Calculated properties

tetragonal Sr₂K₂NiO₂S₂ (I4/mmm)
functional: r2SCAN+rVV10
energy of formation: -1.73 eV per atom

CaAgTeI (R-3m)
functional: LDA+SOC
remark: doubtful: it includes the strain energy of another functional's geometry
energy of formation: -1.13 eV per atom

orthorhombic ordered HgS₀.₂₅Te₀.₇₅ (Pmm2)
functional: DFT-r2SCAN
energy of formation: -0.19 eV per atom

tetragonal WAu₂Ag (P4/mmm)
functional: DFT-HSE06
energy of formation: 0.29 eV per atom

KSbTe2 (R-3m)
functional: PBEsol+D3(BJ)
remark: doubtful: it includes the strain energy of another functional's geometry
energy of formation: -0.47 eV per atom

Mg3Y2Sc (P4/mmm)
functional: DFT-PBEsol
energy of formation: -0.07 eV per atom

tetragonal Mg₂PtPd (I4/mmm)
functional: DFT-HSE06
remark: doubtful: it includes the strain energy of another functional's geometry
energy of formation: -0.94 eV per atom

GaAlTe2 (Pnma)
functional: DFT (LDA)
remark: doubtful: it includes the strain energy of another functional's geometry
energy of formation: -0.24 eV per atom

tetragonal AgIr₂Cu (P4/mmm)
functional: DFT-HSE06
energy of formation: 0.55 eV per atom

Au2AlGaS4 (I-4)
functional: PET-OMat-S (machine-learned potential)
energy of formation: -0.48 eV per atom

trigonal Pb₂HgSTe₂ (P-3m1)
functional: PET-OMat-S (machine-learned potential)
energy of formation: -0.28 eV per atom

tetragonal RuNi₃Si₂ (P4mm)
functional: MACE-MPA-0 (machine-learned potential)
energy of formation: -0.48 eV per atom